Within PBE, Au2In6Sn (P-3m1) (P-3m1 order with 17% unlike pairs) (remark: doubtful: it includes the strain energy of another functional's geometry) is found to have a relative energy taking the P-3m1 atomic ordering with 33% unlike-species pairs as zero of -1.769 meV/atom.
VHfTaC3 (P-3m1) (P-3m1 order with 17% unlike pairs) was studied in PET-OMAD-S (machine-learned potential), where its relative energy taking the P-3m1 atomic ordering with 33% unlike-species pairs as zero equals 13.47 meV/atom.
K2NaCl3 (P-3m1) (P3m1 order with 17% unlike pairs) was studied in PBEsol (remark: doubtful: it includes the strain energy of another functional's geometry), where its relative energy taking the P-3m1 atomic ordering with 33% unlike-species pairs as zero equals -0.067 meV/atom.
Zr4Nb2C3N3 (P3m1) was studied in revPBE (remark: doubtful: it includes the strain energy of another functional's geometry), where its relative energy taking the P-3m1 atomic ordering with 33% unlike-species pairs as zero equals 0.878 meV/atom.
LaIn2N3 (P-3m1) (P3m1 order with 33% unlike pairs) was studied in PBEsol, where its relative energy taking the P-3m1 atomic ordering with 33% unlike-species pairs as zero equals 3.043 meV/atom.
Within rigid-ion Morse (force field), BaSr2O3 (P-3m1) (P3m1 order with 33% unlike pairs) is found to have a relative energy taking the P-3m1 atomic ordering with 33% unlike-species pairs as zero of 0.000 meV/atom.
Within MS2, Pb2GeSe3 (P-3m1) (P-3m1 order with 17% unlike pairs) (remark: doubtful: it includes the strain energy of another functional's geometry) is found to have a relative energy taking the P-3m1 atomic ordering with 33% unlike-species pairs as zero of 1.439 meV/atom.
BaCa2F6 (P-3m1) (P3m1 order with 17% unlike pairs) was studied in PBE (remark: doubtful: it includes the strain energy of another functional's geometry), where its relative energy taking the P-3m1 atomic ordering with 33% unlike-species pairs as zero equals -4.047 meV/atom.
Within PET-OMat-S (machine-learned potential), ZrTi₂N₃ (P-3m1) (ordered, space group P3m1, 17% unlike pairs) is found to have a relative energy taking the P-3m1 atomic ordering with 33% unlike-species pairs as zero of -1.153 meV/atom.
Within LAK, In₂AlP₃ (P-3m1) (ordered, space group P3m1, 17% unlike pairs) (remark: doubtful: it includes the strain energy of another functional's geometry) is found to have a relative energy taking the P-3m1 atomic ordering with 33% unlike-species pairs as zero of 6.444 meV/atom.
Within PBE0, Sc₂AlN₃ (P-3m1) (ordered, space group P-3m1, 17% unlike pairs) (remark: doubtful: it includes the strain energy of another functional's geometry) is found to have a relative energy taking the P-3m1 atomic ordering with 33% unlike-species pairs as zero of 7.032 meV/atom.
Within PBE0, ScInAlN₃ (P-3m1) (ordered, space group P-3m1, 17% unlike pairs) (remark: doubtful: it includes the strain energy of another functional's geometry) is found to have a relative energy taking the P-3m1 atomic ordering with 33% unlike-species pairs as zero of -5.188 meV/atom.